Simulation summary

compound & space group & theory & result \\
\hline
Sc$_2$ZrZn$_5$ & Amm2 & DFT-r2SCAN & mean Sc Bader volume 11.9 Å3; mean Zr Bader volume 16.2 Å3; mean Zn Bader volume 19.6 Å3 \\
C$_{13}$H$_{11}$BF$_2$N$_2$O & P$\bar{1}$ & r2SCAN+rVV10 & electron effective mass at 10° from the a axis 8.8 mₑ \\
SrInSe$_2$ & P4/mmm & r2SCAN+rVV10 & average volume per atom 28 Å3/atom \\
YIrSi$_2$ & Immm & DFT-r2SCAN & C44 88.7 GPa; C55 54.0 GPa; C66 77.2 GPa \\
BiMnTeO6 & P21/c & DFT-HSE06 & max abs(m) in Mn atomic spheres 3.31 μB \\
LaY$_3$Se$_4$ & P6$_3$/mmc & r2SCAN+rVV10 & CIE L* 74; a* (CIELAB colour) 8; CIELAB b* (+ yellow, − blue) 49; C* value in CIELAB color space 49 \\
C12H20Si2 & C2221 & r2SCAN+SOC & magnitude of the valence-band spin splitting 1 meV; spin-splitting energy ΔE (CB) 0.00 meV \\
LiAgIrF$_6$ & C2/c & DFT-r2SCAN & hole effective mass along a direction 19° from [10$\bar{1}$] 1.5 mₑ; hole effective mass along a direction 17° from [101] 4.0 mₑ; hole eff. mass (b direction) 5.0 mₑ \\
La2Ir2O7 & Fd-3m & DFT-HSE06 & calculated energy band gap 0.6 eV \\
LaMgPd4Al2 & R-3m & DFT-r2SCAN & interband ε$_2$ at 3 eV 6.4; interband ε$_2$ at 5 eV 5.2 \\
GdSeF & P4/nmm & r2SCAN shifted to the HSE06 gap & ordinary index n$_o$ at 589 nm (E ⊥ c) 2.86; refractive index at 589 nm for light polarized along c 2.51 \\
YCo$_4$B$_4$ & P4$_2$/nmc & DFT-r2SCAN & density of electronic states at ε$_F$ 0.38 per eV per atom \\